[r2SCAN] LuVO3 (space group No. 62): formation energy from the elements = -3.3 eV/atom